Computed values

Q: What does PBEsol give for tetragonal CeBiTe [P4/nmm] (-1.5% biaxial strain parallel to (100))?
A: The spin polarisation near the Fermi level is 88.00 %, the largest spin moment on one atom is 0.704 μB, the energy relative to the unstrained cell is 3.405 meV/atom and the mean in-plane stress, positive in tension is -1.330 GPa.